Simulation summary

Calculations on Y2SiBr2 [R-3m] with LDA yield an electronic density of states near the Fermi level (within about 0.2 eV) of 0.179 states/eV per atom, a Voigt–Reuss–Hill shear modulus of 15.52 GPa, an E_Hill of 40.01 GPa, a second-order elastic constant C11 of 68.32 GPa, a second-order elastic constant C12 of 26.55 GPa and a second-order elastic constant C13 of 16.55 GPa.